Simulation summary

With PET-MAD-S 1.6+D3(BJ) (machine-learned potential), we obtain for LaYAl₂O₆ (R32, No. 155) (uniaxial strain ε = +1.2% along [112̄0]) (remark: doubtful: the cells may differ in a second way, such as a distortion that only some of them made, so their differences needn't come from the stated change) a strain energy of -0.669 meV per atom.
Calculations on Ruddlesden-Popper Sr₂MoO₄ (uniaxial strain ε = -2.4% along [100]) with PET-OMat-S (machine-learned potential) yield a strain energy of 1.749 meV per atom and a uniaxial stress (tension positive) of -2.482 GPa.
Calculations on YSc2N3 (P-3m1) (+1.6% uniaxial strain along [1-100]) with r2SCAN yield a strain energy of 3.097 meV per atom and a uniaxial stress (tension positive) of 5.397 GPa.
With LDA, we obtain for Cs4WTeO6 (P3) (+2.25% shear strain between [1-100] and [11-20]) a strain energy of 0.403 meV per atom and a shearing stress of 0.223 GPa.